DFT results

compound & space group & case & functional & result \\
\hline
CrMnAs & P4/nmm, tetragonal & - & r2SCAN & chromium phonon band centre 182 1/cm; manganese phonon band centre 136 1/cm; arsenic phonon band centre 161 1/cm \\
Cu2ZnO4 & I41/amd, tetragonal & - & r2SCAN & largest phonon frequency in the Brillouin zone 723 1/cm; frequency of the highest longitudinal optical (LO) mode at the Γ point 707 1/cm; mean phonon frequency 372 1/cm; Debye temperature θ_D from the average phonon frequency 714 K; largest frequency gap in the phonon band structure 50 1/cm; ZPVE 69.3 meV atom⁻¹ \\
LaIn(AsO4)2 & I-4, tetragonal & at 600 kelvin & r2SCAN & median mean free path (MFP) of heat-conducting phonons 1.5 nm; median speed of heat-carrying phonons 2.1 km s⁻¹; median relaxation time of heat-carrying phonons 0.80 ps \\
copper tungsten selenide & P-42m, tetragonal & - & r2SCAN & ordinary refractive index 2.706; n (E ∥ c) 2.295 \\